DFT results

When SiSb (R3m) is calculated with HSE06+D3(BJ), the calculated E_gap is 0.0 eV. When beryllia (P4_2/mnm) (+2% biaxial strain in the (100) plane) is calculated with r²SCAN, the calculated E_gap is 7.8 eV. When unstrained BeO (P63mc) is measured, the band gap is 10.6 eV. When CuMgO2 (I4mm) is calculated with LDA, the C44 is -11.05 GPa. When lead hafnate (Ima2) (+4.5% shear strain between [001] and [010]) is calculated with PET-MAD-S 1.6 (machine-learned potential), the energy difference ΔE with respect to the unstrained lattice is 4.757 meV/atom and the shear stress is 2.240 GPa. We ran r²SCAN on NbRu3O8 (C2/m) (at 5 GPa) and found that its electronic DOS in a window of about ±0.4 eV centered on the Fermi energy is 0.636 states/eV per atom. We ran GGA-PBEsol on AuInSb (F-43m) (remark: without LO-TO splitting) and found that its highest-frequency Γ mode without LO–TO splitting is 106 1/cm. We ran rVV10 on Cl5Ge2H (P2_1/c) and found that its directional harmonic mean hole mass ⟨1/m_h*⟩⁻¹ is 2.697 mₑ. When LuScTa2O8 (P2) is calculated with TPSS (remark: doubtful: it includes the strain energy of another functional's geometry), the heat of formation is -3.2 eV per atom. We ran GGA-PBEsol on SSe2Sn4Te (R3m) and found that its mean atomic volume is 27 Å3/atom. We ran AM05 on Lu2Cu2SrPbS6 (Amm2) and found that its calculated smallest valence-to-conduction band gap at the same k-point is 1.534 eV. We ran HSE06 on Ag2HgSSe3Si (Cm) and found that its heat of formation is -0.4 eV per atom. When 1:2 ordered perovskite barium magnesium tantalate (at 9 GPa) is calculated with HISS, the electron band mass is 0.63 mₑ. When Al2Tm (Fd-3m) is calculated with GGA-PBEsol, the unit cell dimension a is 7.782 Å, the density is 6.284 g/cm^3 and the mean nearest-neighbour distance is 2.910 Å. Experiment gives it a = 7.77 Å (Cu2Mg type) and a density of 6.286 g/cm³ (X-ray density). When Cd3Sn3Se5Te (C2/m) is calculated with HSEsol, the calculated E_gap is 0.0 eV. When In4AlP3Sb2 (Imm2) is calculated with r²SCAN, the calculated E_gap is 0.4 eV. When BeGeNa2S4 (I-4) (on the lattice of BeAg2GeS4) is calculated with HSE06, the mean nearest-neighbour distance is 2.227 Å and the average distance from the Na site to its 4 nearest neighbors is 2.613 Å. When Mo2Mn (I4/mmm) (on the lattice of Nb2Mn) is calculated with PBEsol+DMFT, the maximum dynamically screened moment of a d shell in the paramagnetic state is 2.451 Bohr magnetons and the maximum instantaneous local moment of a d shell is 3.036 Bohr magnetons. We ran HSE06 on La2Sn2O7 (Fd-3m) and found that its mean atomic volume is 14 Å3/atom. We ran PET-OMAD-S (machine-learned potential) on AlCu2Rh (Pmm2) and found that its mean atomic volume is 13 Å3/atom. We ran GGA-PBEsol on Rh6CoPt (Cmmm) and found that its electronic DOS in a window of about ±0.2 eV centered on the Fermi energy is 1.364 states/eV per atom, its spin polarization near the Fermi level is -3.25 %, its arithmetic mean of the Voigt and Reuss shear moduli is 153.9 GPa, its Young's modulus (Voigt–Reuss–Hill average) is 390.3 GPa, its largest on-site spin moment is 1.816 Bohr magnetons and its Voigt-Reuss-Hill Poisson ratio ν_VRH is 0.268. When IrMnZr (Imma) is calculated with PBEsol+DMFT, the maximum dynamically screened moment of a d shell in the paramagnetic state is 1.869 Bohr magnetons, the maximum instantaneous local moment of a d shell is 2.644 Bohr magnetons and the QP mass enhancement is 3.021. When Au7AgCuSn3 (Imm2) (+1.2% uniaxial strain along [010]) is calculated with HSE06, the calculated E_gap is 0.0 eV. When B4N2PSb (Cm) (-3% biaxial strain in the (100) plane, other dimensions held) is calculated with rev-vdW-DF2, the electronic DOS in a window of about ±0.2 eV centered on the Fermi energy is 0.104 states/eV per atom and the average in-plane normal stress (+ tensile, − compressive) is -14.21 GPa. We ran GGA-PBEsol on Ge2RuTa2 (P4/mbm) and found that its mean atomic volume is 16 Å3/atom.